- hardystonite (Ca2ZnSi2O7): r2SCAN+rVV10 magnetic moment 0.00 μB/atom
- TlBiBrCl5 (space group C2/m, #12): vdW-DF3-opt2 V/N 29.1 Å3/atom